Relaxed structures from a DFT study of these cases:
- tetrakis(dimethylamido)hafnium adsorbed on a full inhibitor layer of (dimethylamino)trimethylsilane (bound by SiMe3(NMe2) → SiC5H14N* + ½ H2; 1.9 per nm²) on bare cubic TaN(100), distorted
- the reaction Hf(NMe2)4 → Hf(NMe2)3* + NMe2* (Hf(NMe2)4 = tetrakis(dimethylamido)hafnium) at a full inhibitor layer of (dimethylamino)trimethylsilane (bound by SiMe3(NMe2) → SiC5H14N* + ½ H2; 1.9 per nm²) on bare cubic TaN(100), distorted
- the reaction Hf(NMe2)4 → C8H23HfN4* + H* (by C-H scission, on the surface's metal atoms; Hf(NMe2)4 = tetrakis(dimethylamido)hafnium) at a full inhibitor layer of (dimethylamino)trimethylsilane (bound by SiMe3(NMe2) → SiC5H14N* + ½ H2; 1.9 per nm²) on bare cubic TaN(100), distorted
- the reaction [C5H14NSi]* + Hf(NMe2)4 → NMe2* + [C5H14NSi]Hf(NMe2)3* (Hf(NMe2)4 = tetrakis(dimethylamido)hafnium) at a full inhibitor layer of (dimethylamino)trimethylsilane (bound by SiMe3(NMe2) → SiC5H14N* + ½ H2; 1.9 per nm²) on bare cubic TaN(100), distorted
- tetrakis(dimethylamido)hafnium adsorbed on a full inhibitor layer of (dimethylamino)trimethylsilane (bound by SiMe3(NMe2) → SiC5H14N* + ½ H2; 1.9 per nm²), less one molecule per cell, on bare cubic TaN(100), distorted
- the reaction Hf(NMe2)4 → C8H23HfN4* + H* (by C-H scission, on the surface's metal atoms; Hf(NMe2)4 = tetrakis(dimethylamido)hafnium) at a full inhibitor layer of (dimethylamino)trimethylsilane (bound by SiMe3(NMe2) → SiC5H14N* + ½ H2; 1.9 per nm²), less one molecule per cell, on bare cubic TaN(100), distorted

They can include metastable forms and reference structures, such as a clean host or a free molecule. Learned potentials proposed many of the starting structures, and made any amorphous part.

A slab (C23H66HfN55Si3Ta48), relaxed in r2SCAN+rVV10 with the first 32 atoms held:
196
Lattice="12.4087 0 0 0 12.4087 0 0 0 27.5" pbc="T T F"
N 0 0 6
N 3.102 0 6
N 6.204 0 6
N 9.306 0 6
Ta 1.551 1.551 6
Ta 4.653 1.551 6
Ta 7.755 1.551 6
Ta 10.858 1.551 6
N 0 3.102 6
N 3.102 3.102 6
N 6.204 3.102 6
N 9.306 3.102 6
Ta 1.551 4.653 6
Ta 4.653 4.653 6
Ta 7.755 4.653 6
Ta 10.858 4.653 6
N 0 6.204 6
N 3.102 6.204 6
N 6.204 6.204 6
N 9.306 6.204 6
Ta 1.551 7.755 6
Ta 4.653 7.755 6
Ta 7.755 7.755 6
Ta 10.858 7.755 6
N 0 9.306 6
N 3.102 9.306 6
N 6.204 9.306 6
N 9.306 9.306 6
Ta 1.551 10.858 6
Ta 4.653 10.858 6
Ta 7.755 10.858 6
Ta 10.858 10.858 6
N 4.676 7.571 8.043
N 7.64 7.854 8.043
N 4.659 1.352 8.06
N 10.81 1.379 8.134
N 1.567 1.721 8.086
N 7.78 1.748 8.072
Ta 9.47 3.143 8.122
N 1.586 4.459 8.094
N 7.775 4.536 8.132
N 4.596 4.823 8.068
N 10.899 4.832 8.1
Ta 2.906 6.234 8.11
Ta 9.18 6.238 8.137
N 10.93 7.557 8.109
N 1.529 7.951 8.073
N 1.563 10.672 8.102
N 7.765 10.653 8.088
N 4.627 11.046 8.122
N 10.78 10.963 8.098
Ta 2.917 12.406 8.131
Ta 9.103 12.39 8.129
Ta 0.124 0.026 8.207
Ta 3.293 3.095 8.167
Ta 6.074 3.155 8.174
Ta 9.391 9.192 8.161
Ta 3.269 9.289 8.192
Ta 6.354 12.372 8.24
Ta 12.294 3.048 8.3
Ta 0.186 6.221 8.261
Ta 12.271 9.254 8.303
Ta 6.041 9.35 8.259
Ta 6.299 6.104 8.388
Ta 7.646 1.468 10.149
Ta 4.678 1.613 10.132
Ta 4.638 7.788 10.134
Ta 7.831 7.763 10.132
Ta 10.892 4.618 10.174
Ta 1.528 4.706 10.189
Ta 10.916 10.79 10.175
Ta 1.461 10.934 10.168
N 3.094 0.013 10.315
N 9.285 0.005 10.324
N 9.302 3.09 10.332
Ta 4.702 4.615 10.309
N 3.114 6.203 10.311
Ta 4.74 10.794 10.337
Ta 1.434 1.573 10.397
Ta 10.973 1.654 10.351
N 3.088 3.077 10.373
N 9.372 6.189 10.354
Ta 1.539 7.785 10.392
Ta 10.96 7.838 10.352
N 9.333 9.353 10.43
Ta 7.67 10.834 10.386
N 6.116 0.005 10.503
N 6.254 3.075 10.465
N 12.379 6.194 10.536
N 6.242 9.174 10.547
N 3.058 9.393 10.451
N 12.312 12.391 10.528
N 0.051 3.223 10.621
N 0.069 9.375 10.631
Ta 7.797 4.624 10.768
H 4.106 7.037 12.3
H 2.463 4.9 12.425
N 4.604 4.953 12.459
H 5.846 6.63 12.508
H 7.371 1.266 12.618
C 1.43 1.397 12.615
N 7.606 4.744 12.565
C 1.547 7.485 12.607
C 7.636 10.756 12.624
H 9.673 12.407 12.582
H 5.657 1.64 12.728
N 10.913 1.685 12.732
H 8.904 2.362 12.727
N 10.988 7.927 12.75
N 4.767 10.93 12.721
H 3.662 0.309 12.791
C 4.831 6.343 12.79
H 1.509 6.409 12.787
H 9.389 6.514 12.793
H 3.679 9.153 12.829
H 10.442 9.971 12.826
H 2.699 11.249 12.806
H 1.414 0.329 12.854
H 9.106 8.832 12.885
H 7.481 9.702 12.874
H 2.359 1.783 13.045
H 3.262 3.441 12.989
H 10.068 3.624 13.008
H 0.188 4.545 12.993
C 3.337 4.522 13.006
H 11.004 5.824 12.986
H 5.436 8.944 12.991
H 0.494 10.625 13.015
H 11.363 12.042 12.973
H 2.463 7.818 13.106
H 8.577 11.039 13.097
C 10.536 0.318 13.158
C 6.468 1.1 13.221
C 9.845 2.58 13.222
C 10.369 6.671 13.244
C 10.116 9.01 13.227
C 3.614 11.709 13.182
C 4.588 9.567 13.261
Si 6.289 11.649 13.439
Si 0.067 2.106 13.588
H 7.292 7.549 13.569
Si 0.195 8.196 13.585
C 0.169 3.938 13.898
H 4.679 6.55 13.868
C 0.462 10.017 13.921
H 3.189 4.882 14.031
H 10.287 0.29 14.225
H 6.658 1.584 14.184
H 4.324 2.041 14.192
H 9.698 2.456 14.296
H 10.247 6.7 14.33
H 10.108 9.074 14.323
H 3.552 11.738 14.278
H 1.097 4.126 14.445
Hf 6.639 4.617 14.395
H 4.481 9.58 14.352
H 1.434 10.107 14.417
H 11.756 4.274 14.532
H 12.125 10.44 14.597
C 7.23 7.672 14.654
H 6.42 8.381 14.873
H 8.164 8.152 14.982
C 4.19 2.503 15.167
H 0.088 0.272 15.308
C 12.39 1.358 15.312
H 3.116 2.731 15.276
N 5.009 3.672 15.331
H 9.483 5.052 15.349
H 0.01 6.358 15.296
N 7.037 6.409 15.317
C 0.064 7.447 15.304
C 6.197 11.406 15.301
H 6.231 10.363 15.617
N 7.956 3.64 15.658
H 7.08 11.898 15.723
H 0.975 7.724 15.844
H 5.327 11.88 15.762
H 11.479 1.611 15.862
H 4.416 1.735 15.931
H 0.822 1.763 15.885
H 10.058 3.486 15.946
H 11.628 7.828 15.887
C 9.237 4.218 16.007
H 8.44 1.663 16.252
H 6.714 2.085 16.326
C 7.721 2.474 16.476
C 4.705 4.236 16.635
H 3.626 4.446 16.73
C 7.213 6.594 16.743
H 5.223 5.18 16.802
H 9.242 4.59 17.044
H 8.182 7.072 16.96
H 6.435 7.247 17.172
H 7.188 5.643 17.272
H 7.84 2.701 17.548
H 4.97 3.553 17.461

A slab (C23H66HfN55Si3Ta48), relaxed in r2SCAN+rVV10 with the first 32 atoms held:
196
Lattice="12.4087 0 0 0 12.4087 0 0 0 27.5" pbc="T T F"
N 0 0 6
N 3.102 0 6
N 6.204 0 6
N 9.306 0 6
Ta 1.551 1.551 6
Ta 4.653 1.551 6
Ta 7.755 1.551 6
Ta 10.858 1.551 6
N 0 3.102 6
N 3.102 3.102 6
N 6.204 3.102 6
N 9.306 3.102 6
Ta 1.551 4.653 6
Ta 4.653 4.653 6
Ta 7.755 4.653 6
Ta 10.858 4.653 6
N 0 6.204 6
N 3.102 6.204 6
N 6.204 6.204 6
N 9.306 6.204 6
Ta 1.551 7.755 6
Ta 4.653 7.755 6
Ta 7.755 7.755 6
Ta 10.858 7.755 6
N 0 9.306 6
N 3.102 9.306 6
N 6.204 9.306 6
N 9.306 9.306 6
Ta 1.551 10.858 6
Ta 4.653 10.858 6
Ta 7.755 10.858 6
Ta 10.858 10.858 6
N 4.675 7.566 8.043
N 7.632 7.847 8.043
Ta 2.927 0.013 8.128
N 4.677 1.357 8.056
N 10.816 1.382 8.137
N 1.552 1.722 8.087
N 7.777 1.754 8.068
Ta 9.471 3.145 8.126
N 1.589 4.454 8.097
N 7.777 4.541 8.134
N 4.585 4.819 8.075
N 10.899 4.838 8.089
Ta 2.903 6.23 8.11
Ta 9.18 6.239 8.129
N 10.933 7.57 8.097
N 1.536 7.956 8.07
N 1.58 10.682 8.099
N 7.76 10.654 8.083
N 4.632 11.047 8.116
N 10.775 10.959 8.109
Ta 9.105 12.394 8.132
Ta 0.122 0.026 8.212
Ta 3.287 3.086 8.186
Ta 6.075 3.163 8.176
Ta 0.192 6.22 8.229
Ta 9.376 9.196 8.186
Ta 3.279 9.287 8.189
Ta 6.365 12.374 8.225
Ta 12.292 3.051 8.309
Ta 6.038 9.344 8.268
Ta 12.28 9.262 8.3
Ta 6.293 6.103 8.393
Ta 7.646 1.471 10.146
Ta 4.655 1.617 10.134
Ta 4.657 7.765 10.143
Ta 7.855 7.773 10.132
Ta 10.888 4.607 10.166
Ta 1.522 4.689 10.183
Ta 10.928 10.807 10.184
Ta 1.463 10.944 10.166
N 3.103 0.007 10.318
N 9.292 0.01 10.326
N 9.296 3.093 10.341
Ta 4.706 4.609 10.314
N 3.097 6.193 10.293
N 9.377 6.192 10.35
Ta 10.954 7.841 10.335
Ta 4.761 10.775 10.34
Ta 1.44 1.568 10.399
Ta 10.965 1.659 10.361
N 3.079 3.082 10.409
Ta 1.544 7.809 10.377
N 3.07 9.391 10.441
Ta 7.705 10.813 10.381
N 6.247 3.068 10.473
N 12.395 6.202 10.49
N 9.36 9.364 10.466
N 6.13 12.399 10.476
N 12.312 12.401 10.546
N 0.046 3.217 10.642
N 6.26 9.162 10.551
N 0.068 9.38 10.622
Ta 7.781 4.641 10.763
H 4.081 7.072 12.115
H 2.494 5.024 12.462
N 4.631 5.026 12.499
H 5.837 6.75 12.502
C 1.445 1.341 12.61
N 7.569 4.797 12.556
C 1.544 7.578 12.599
C 7.698 10.753 12.609
H 9.407 0.299 12.665
H 7.375 1.307 12.655
H 5.631 1.551 12.665
N 10.906 1.758 12.741
C 4.806 6.454 12.71
N 10.984 7.804 12.734
N 4.824 10.877 12.726
H 3.632 0.199 12.805
H 1.455 0.269 12.827
H 8.964 2.615 12.836
H 11.372 5.737 12.786
H 9.641 6.151 12.754
H 1.556 6.509 12.828
H 3.842 9.04 12.828
H 2.741 11.091 12.841
H 10.263 3.784 12.882
H 8.975 8.389 12.887
H 7.584 9.698 12.872
H 2.371 1.746 13.027
H 3.247 3.546 13.032
C 3.349 4.624 13.047
H 5.602 8.932 13.024
H 10.122 9.716 12.954
H 0.227 10.694 12.954
H 11.021 12.061 12.968
H 0.456 4.471 13.114
H 2.442 7.973 13.084
H 8.642 11.066 13.054
C 10.336 0.47 13.197
C 6.452 1.077 13.208
C 9.964 2.793 13.221
C 10.618 6.43 13.154
C 3.639 11.6 13.201
C 9.946 8.693 13.274
C 4.716 9.51 13.273
Si 6.339 11.624 13.429
Si 0.094 2.038 13.604
Si 0.155 8.245 13.559
H 4.555 6.757 13.735
C 0.236 10.087 13.861
H 4.115 2.048 13.986
C 0.323 3.845 13.996
H 3.206 4.988 14.074
H 6.539 1.583 14.172
H 10.583 6.349 14.243
H 8.117 6.93 14.214
H 10.139 0.477 14.274
H 9.91 2.797 14.311
H 3.593 11.631 14.298
Hf 6.541 4.528 14.356
H 9.904 8.655 14.371
H 4.586 9.527 14.36
H 1.175 10.288 14.387
H 6.99 8.25 14.536
H 11.838 10.427 14.514
H 1.232 3.926 14.597
H 11.911 4.246 14.592
C 4.125 2.327 15.036
C 7.424 7.328 14.957
H 12.326 0.149 15.267
C 12.366 1.238 15.301
H 3.099 2.624 15.31
N 5.085 3.36 15.298
N 6.418 6.349 15.271
H 0.223 6.438 15.308
C 0.104 7.523 15.297
C 6.29 11.338 15.287
H 9.162 5.48 15.517
H 4.348 1.413 15.615
N 8.024 3.71 15.57
H 6.384 10.285 15.561
H 7.159 11.855 15.707
H 8.012 7.629 15.841
H 5.002 7.803 15.837
H 0.953 7.946 15.843
H 5.408 11.746 15.788
H 0.86 1.513 15.856
H 11.512 1.598 15.882
H 11.612 7.775 15.864
H 8.914 1.835 16.022
H 10.082 4.049 15.991
H 7.141 1.866 16.052
C 9.095 4.542 16.067
C 5.448 6.864 16.205
C 8.032 2.454 16.275
H 4.632 6.157 16.36
C 5.11 3.597 16.737
H 5.89 4.31 17.015
H 4.146 3.989 17.098
H 8.957 4.791 17.133
H 5.893 7.09 17.187
H 5.306 2.667 17.293
H 8.065 2.599 17.368

A slab (C15H42N51Si3Ta48), relaxed in r2SCAN+rVV10 with the first 32 atoms held:
159
Lattice="12.4087 0 0 0 12.4087 0 0 0 22.5" pbc="T T F"
N 0 0 6
N 3.102 0 6
N 6.204 0 6
N 9.306 0 6
Ta 1.551 1.551 6
Ta 4.653 1.551 6
Ta 7.755 1.551 6
Ta 10.858 1.551 6
N 0 3.102 6
N 3.102 3.102 6
N 6.204 3.102 6
N 9.306 3.102 6
Ta 1.551 4.653 6
Ta 4.653 4.653 6
Ta 7.755 4.653 6
Ta 10.858 4.653 6
N 0 6.204 6
N 3.102 6.204 6
N 6.204 6.204 6
N 9.306 6.204 6
Ta 1.551 7.755 6
Ta 4.653 7.755 6
Ta 7.755 7.755 6
Ta 10.858 7.755 6
N 0 9.306 6
N 3.102 9.306 6
N 6.204 9.306 6
N 9.306 9.306 6
Ta 1.551 10.858 6
Ta 4.653 10.858 6
Ta 7.755 10.858 6
Ta 10.858 10.858 6
N 4.668 7.564 8.033
Ta 2.904 0.01 8.129
N 4.626 1.355 8.087
N 10.802 1.367 8.131
N 1.547 1.728 8.087
N 7.781 1.727 8.107
Ta 9.461 3.126 8.138
N 1.529 4.479 8.123
N 4.637 4.819 8.051
N 10.917 4.821 8.069
Ta 2.905 6.229 8.143
Ta 9.148 6.177 8.097
N 10.865 7.575 8.092
N 7.742 7.882 8.126
N 1.531 7.959 8.053
Ta 9.444 9.269 8.147
N 1.561 10.674 8.11
N 7.761 10.662 8.098
N 4.609 11.03 8.105
N 10.817 11.023 8.099
Ta 9.102 12.382 8.14
Ta 0.118 0.034 8.233
Ta 3.227 3.082 8.194
Ta 6.082 3.097 8.187
N 7.74 4.479 8.159
Ta 3.264 9.281 8.185
Ta 6.082 9.334 8.24
Ta 12.266 3.042 8.299
Ta 6.352 6.175 8.328
Ta 0.168 6.25 8.251
Ta 12.262 9.279 8.283
Ta 6.319 12.36 8.255
Ta 4.541 4.583 10.109
Ta 10.913 4.574 10.146
Ta 4.564 7.777 10.097
Ta 7.631 1.452 10.186
Ta 4.66 1.617 10.182
Ta 1.559 4.646 10.216
N 9.472 6.197 10.193
Ta 10.906 10.783 10.172
Ta 1.441 10.92 10.18
N 9.281 0.003 10.333
Ta 10.939 1.637 10.344
N 9.262 3.131 10.342
Ta 10.967 7.807 10.31
N 9.29 9.254 10.344
Ta 4.733 10.754 10.332
N 3.088 12.384 10.343
Ta 1.444 1.514 10.419
Ta 7.585 4.728 10.447
Ta 7.635 7.577 10.406
Ta 1.551 7.753 10.395
N 3.04 9.393 10.426
Ta 7.658 10.89 10.391
N 6.075 0.012 10.543
N 3.054 3.024 10.54
N 3.147 6.172 10.47
N 12.405 6.15 10.509
N 6.235 9.167 10.499
N 6.189 3.123 10.583
N 0.059 3.166 10.627
N 0.061 9.352 10.612
N 12.289 12.376 10.567
N 7.261 6.174 11.679
H 4.164 8.425 12.487
C 1.45 1.235 12.631
H 9.633 6.027 12.629
C 1.529 7.551 12.626
C 7.608 10.825 12.629
H 9.291 0.473 12.737
N 10.912 7.706 12.716
N 4.729 10.461 12.705
H 1.407 0.162 12.842
H 4.869 1.063 12.828
N 10.887 1.824 12.774
H 11.385 5.658 12.768
H 2.627 10.342 12.779
H 8.985 2.756 12.872
H 10.345 3.873 12.864
H 1.686 6.493 12.882
H 8.865 8.133 12.932
H 5.88 8.668 12.892
H 9.908 9.563 12.918
H 7.678 9.759 12.871
H 0.053 10.619 12.938
H 2.399 1.609 13.045
H 0.6 4.414 12.975
H 3.285 11.968 13.007
H 10.866 12.122 12.984
C 10.578 6.313 13.095
H 2.378 8.078 13.076
C 4.872 9.03 13.07
H 8.481 11.272 13.107
C 10.249 0.575 13.242
H 6.55 1.406 13.197
C 10.001 2.913 13.241
C 3.433 10.92 13.239
C 9.823 8.538 13.267
C 5.691 0.803 13.506
Si 0.075 8.167 13.549
Si 6.101 11.376 13.496
Si 0.123 2.027 13.592
C 0.057 10.016 13.848
C 0.508 3.829 13.892
H 4.611 8.872 14.122
H 10.47 6.212 14.181
H 10.083 0.584 14.325
H 9.974 2.958 14.338
H 3.375 10.774 14.325
H 1.481 3.86 14.393
H 9.824 8.524 14.365
H 0.953 10.278 14.417
H 5.396 1.132 14.506
H 12.196 4.32 14.547
H 11.608 10.307 14.459
H 12.252 0.205 15.302
C 12.35 1.292 15.314
H 0.16 6.376 15.317
C 0.01 7.456 15.292
C 6.124 10.865 15.307
H 6.423 9.824 15.447
H 11.501 7.69 15.839
H 0.837 7.906 15.849
H 5.176 11.025 15.828
H 6.872 11.484 15.814
H 0.857 1.529 15.864
H 11.516 1.705 15.888

A slab (C18H52HfN54Si2Ta48), relaxed in r2SCAN+rVV10 with the first 32 atoms held:
175
Lattice="12.4087 0 0 0 12.4087 0 0 0 27.5" pbc="T T F"
N 0 0 6
N 3.102 0 6
N 6.204 0 6
N 9.306 0 6
Ta 1.551 1.551 6
Ta 4.653 1.551 6
Ta 7.755 1.551 6
Ta 10.858 1.551 6
N 0 3.102 6
N 3.102 3.102 6
N 6.204 3.102 6
N 9.306 3.102 6
Ta 1.551 4.653 6
Ta 4.653 4.653 6
Ta 7.755 4.653 6
Ta 10.858 4.653 6
N 0 6.204 6
N 3.102 6.204 6
N 6.204 6.204 6
N 9.306 6.204 6
Ta 1.551 7.755 6
Ta 4.653 7.755 6
Ta 7.755 7.755 6
Ta 10.858 7.755 6
N 0 9.306 6
N 3.102 9.306 6
N 6.204 9.306 6
N 9.306 9.306 6
Ta 1.551 10.858 6
Ta 4.653 10.858 6
Ta 7.755 10.858 6
Ta 10.858 10.858 6
N 4.651 1.346 8.095
N 7.747 1.706 8.1
Ta 3.293 3.094 8.147
Ta 9.461 3.092 8.121
N 1.598 4.501 8.111
N 4.582 4.841 8.105
N 10.855 4.81 8.129
Ta 9.147 6.2 8.104
Ta 2.872 6.259 8.143
N 4.607 7.597 8.085
N 10.814 7.598 8.129
N 7.753 7.921 8.118
N 1.54 7.973 8.061
Ta 9.429 9.336 8.147
N 1.526 10.661 8.07
N 7.729 10.694 8.101
N 10.875 11.026 8.081
N 4.648 11.054 8.103
Ta 2.919 12.374 8.141
Ta 9.155 12.388 8.106
Ta 0.144 0.029 8.214
N 10.856 1.389 8.157
N 1.609 1.711 8.159
Ta 6.06 3.101 8.218
N 7.759 4.469 8.153
Ta 0.136 6.242 8.227
Ta 6.282 6.187 8.214
Ta 3.276 9.336 8.155
Ta 6.045 9.341 8.238
Ta 12.333 3.085 8.251
Ta 12.271 9.265 8.315
Ta 6.33 12.362 8.324
Ta 7.682 1.456 10.201
Ta 4.677 1.623 10.185
Ta 10.979 4.512 10.238
Ta 4.766 4.735 10.225
Ta 7.615 4.741 10.249
Ta 7.628 7.601 10.216
Ta 4.781 7.654 10.19
Ta 10.908 10.779 10.18
Ta 1.485 10.965 10.169
N 9.334 0.001 10.275
N 3.048 0.065 10.349
Ta 1.38 1.706 10.292
N 9.278 3.115 10.333
Ta 1.423 4.547 10.263
N 3.088 6.177 10.33
N 9.298 6.181 10.317
Ta 10.974 7.831 10.341
N 3.127 9.308 10.318
N 9.289 9.289 10.348
Ta 4.765 10.823 10.321
Ta 10.945 1.648 10.389
N 3.127 3.125 10.399
Ta 1.479 7.8 10.36
Ta 7.658 10.939 10.406
N 12.384 0.023 10.531
N 12.37 6.174 10.488
N 6.26 9.249 10.493
N 6.087 0.071 10.612
N 6.238 3.1 10.594
N 0.069 9.407 10.631
N 6.183 6.191 10.944
N 12.387 3.192 11.348
H 8.408 0.892 12.4
H 1.579 5.187 12.386
H 10.367 11.65 12.408
H 9.959 5.78 12.522
H 4.075 8.587 12.469
N 10.483 1.372 12.565
C 1.611 7.881 12.574
C 7.633 10.865 12.65
H 8.783 2.62 12.654
H 2.967 4.044 12.651
N 10.986 7.624 12.722
H 2.116 8.841 12.708
N 4.721 10.6 12.693
H 2.6 10.674 12.734
H 5.729 1.414 12.829
H 11.721 5.65 12.834
C 9.086 1.611 12.91
H 8.9 7.904 12.89
H 7.727 9.795 12.875
H 3.403 12.23 12.921
C 10.841 0.039 13.023
H 2.288 7.135 12.984
H 5.776 8.773 12.967
H 9.852 9.386 13.031
H 11.913 12.31 12.977
C 2.187 4.65 13.142
C 10.807 6.198 13.072
C 4.769 9.168 13.086
H 8.503 11.33 13.12
H 0.095 10.527 13.243
C 3.46 11.179 13.19
C 9.825 8.334 13.296
Hf 11.959 2.896 13.549
Si 6.135 11.409 13.544
Si 0.127 8.101 13.604
H 8.758 4.216 13.669
H 2.708 5.466 13.662
C 5.798 0.832 13.75
H 2.047 1.33 13.85
H 8.909 1.452 13.982
N 1.352 3.895 14.033
H 10.616 6.084 14.136
H 4.45 9.037 14.125
C 12.382 9.879 14.11
H 10.503 12.274 14.05
H 4.882 0.991 14.328
H 6.614 1.263 14.34
H 3.371 11.066 14.278
H 1.356 12.169 14.3
H 9.79 8.23 14.389
C 1.476 0.802 14.622
H 11.456 10.144 14.622
C 9.124 4.156 14.694
N 0.204 1.443 14.832
N 10.507 3.731 14.772
H 0.799 10.086 14.796
H 0.389 6.057 15.043
H 3.086 3.297 15.102
H 8.992 5.157 15.133
C 0.223 7.125 15.202
H 8.457 3.481 15.252
C 2.093 3.745 15.275
C 6.125 10.774 15.318
H 6.406 9.722 15.396
H 2.091 0.789 15.538
H 1.085 7.519 15.749
H 2.269 4.721 15.754
H 11.758 7.249 15.848
H 5.17 10.911 15.835
H 6.871 11.348 15.875
H 11.829 12.185 15.879
C 11.919 0.87 15.962
H 1.562 3.107 15.978
H 10.914 1.284 16.053
C 10.977 4.001 16.126
H 12.014 3.694 16.264
H 10.912 5.071 16.369
H 0.047 1.072 16.905
H 10.369 3.463 16.87

A slab (C18H52HfN54Si2Ta48), relaxed in r2SCAN+rVV10 with the first 32 atoms held:
175
Lattice="12.4087 0 0 0 12.4087 0 0 0 27.5" pbc="T T F"
N 0 0 6
N 3.102 0 6
N 6.204 0 6
N 9.306 0 6
Ta 1.551 1.551 6
Ta 4.653 1.551 6
Ta 7.755 1.551 6
Ta 10.858 1.551 6
N 0 3.102 6
N 3.102 3.102 6
N 6.204 3.102 6
N 9.306 3.102 6
Ta 1.551 4.653 6
Ta 4.653 4.653 6
Ta 7.755 4.653 6
Ta 10.858 4.653 6
N 0 6.204 6
N 3.102 6.204 6
N 6.204 6.204 6
N 9.306 6.204 6
Ta 1.551 7.755 6
Ta 4.653 7.755 6
Ta 7.755 7.755 6
Ta 10.858 7.755 6
N 0 9.306 6
N 3.102 9.306 6
N 6.204 9.306 6
N 9.306 9.306 6
Ta 1.551 10.858 6
Ta 4.653 10.858 6
Ta 7.755 10.858 6
Ta 10.858 10.858 6
Ta 9.15 0.006 8.112
N 4.646 1.345 8.094
N 1.626 1.69 8.138
N 7.743 1.727 8.093
Ta 3.303 3.098 8.142
Ta 9.467 3.079 8.117
N 1.606 4.503 8.114
N 4.587 4.846 8.107
N 10.855 4.797 8.136
Ta 9.144 6.2 8.108
Ta 2.878 6.262 8.142
N 4.608 7.61 8.088
N 10.819 7.573 8.122
N 7.754 7.921 8.119
N 1.54 7.972 8.063
Ta 9.442 9.309 8.138
N 1.509 10.655 8.069
N 7.755 10.697 8.095
N 10.852 11.028 8.088
N 4.675 11.053 8.084
Ta 0.136 0.024 8.226
N 10.864 1.387 8.169
Ta 6.062 3.108 8.219
Ta 12.34 3.069 8.249
N 7.762 4.471 8.151
Ta 0.14 6.24 8.232
Ta 6.284 6.193 8.213
Ta 3.261 9.347 8.171
Ta 6.056 9.344 8.248
Ta 2.936 12.348 8.153
Ta 12.26 9.259 8.299
Ta 6.351 12.37 8.307
Ta 7.686 1.474 10.193
Ta 4.698 1.615 10.183
Ta 1.415 4.538 10.242
Ta 10.987 4.514 10.24
Ta 4.763 4.737 10.223
Ta 7.617 4.739 10.249
Ta 7.633 7.605 10.216
Ta 4.782 7.664 10.194
Ta 10.932 10.782 10.178
Ta 1.5 10.957 10.169
N 9.333 0.007 10.287
Ta 1.39 1.669 10.279
N 9.281 3.116 10.316
N 3.091 6.165 10.339
N 9.299 6.178 10.321
Ta 10.963 7.838 10.33
N 9.291 9.302 10.335
Ta 4.733 10.789 10.308
N 3.055 0.064 10.37
Ta 10.96 1.66 10.417
N 3.125 3.123 10.371
Ta 1.487 7.746 10.391
N 3.116 9.27 10.359
Ta 7.654 10.952 10.409
N 12.356 6.16 10.497
N 6.274 9.255 10.494
N 12.383 0.011 10.558
N 6.08 0.056 10.577
N 6.236 3.106 10.597
N 0.096 9.372 10.591
N 6.19 6.192 10.94
N 0.048 3.184 11.332
H 8.421 1.132 12.395
H 10.341 11.781 12.422
H 4.232 8.452 12.504
N 10.514 1.499 12.608
H 2.801 3.363 12.579
H 9.936 5.942 12.569
C 1.497 7.506 12.631
H 8.873 2.831 12.687
N 10.965 7.786 12.703
H 2.623 10.181 12.718
N 4.69 10.515 12.668
C 7.568 10.997 12.658
H 4.613 1.063 12.758
H 1.485 6.43 12.84
H 0.41 10.699 12.797
C 9.131 1.807 12.934
H 11.684 5.81 12.938
H 8.886 8.125 12.853
H 5.938 8.801 12.892
H 9.87 9.585 12.937
H 3.081 11.89 12.872
H 3.193 5.029 13.048
H 7.744 9.971 13.002
C 10.794 0.149 13.073
H 6.258 1.583 13.121
C 10.77 6.379 13.123
H 2.428 7.885 13.068
C 4.911 9.106 13.07
H 8.385 11.58 13.092
H 11.861 12.4 13.112
C 9.821 8.544 13.245
C 3.345 10.874 13.157
C 5.464 0.904 13.436
C 2.78 4.067 13.41
Si 0.117 8.29 13.535
Si 6.005 11.509 13.467
Hf 12.191 3 13.553
C 0.207 10.135 13.704
H 9.053 4.411 13.856
H 2.597 1.571 13.99
H 8.92 1.627 13.997
N 1.448 4.22 13.957
H 4.664 8.961 14.127
H 11.685 10.502 14.137
H 10.373 12.385 14.071
H 3.488 3.696 14.17
H 10.543 6.328 14.186
H 3.284 10.773 14.247
H 9.785 8.484 14.339
H 5.129 1.221 14.429
H 0.989 10.361 14.434
N 0.603 1.458 14.658
C 2.021 1.263 14.862
N 10.783 3.742 14.882
C 9.417 4.224 14.865
H 2.246 0.203 15.046
H 2.07 5.954 14.991
C 1.577 4.989 15.18
H 8.733 3.507 15.344
C 6.002 11.049 15.293
H 9.32 5.166 15.426
C 12.302 7.862 15.363
H 6.349 10.032 15.481
H 0.612 5.197 15.627
H 11.977 6.852 15.598
H 12.368 12.1 15.64
C 12.279 0.784 15.711
H 11.217 1.037 15.685
H 2.399 1.825 15.733
H 11.599 8.561 15.828
H 5.03 11.18 15.778
H 6.699 11.725 15.799
H 2.193 4.456 15.925
H 0.858 8.011 15.859
C 11.198 3.671 16.28
H 12.211 3.284 16.387
H 0.249 1.072 16.705
H 11.171 4.665 16.754
H 10.527 3.021 16.86
